Calculated properties

formula & symmetry & system & method & remark & result \\
\hline
F6FeMgSn & C2 & - & DFT-PBEsol & - & Voigt–Reuss–Hill shear modulus 21.94 GPa; aggregate Young's modulus Y (VRH) 58.87 GPa; largest atomic spin magnetic moment 3.438 Bohr magnetons; Poisson's ratio (Hill) 0.342; isotropic aggregate VP 4.710 km/s; polycrystalline transverse sound velocity 2.311 km/s \\
Cu2SnSSe2 & Cmc21 & (110) surface, 11.8 Å film & DFT-r2SCAN & - & E_vac − E_CBM 4.79 eV \\
N6NbTi3Zr2 & Pmm2 & neutral point defect V_Zr (site 2 of 2), relative to the pure elements, supercell of 48 atoms & mBEEF & doubtful: it includes the strain energy of another functional's geometry & formation enthalpy 2.77 eV \\
GaMoO4 & I41md & - & DFT-PBEsol & - & net spin moment 0.14 μB/atom \\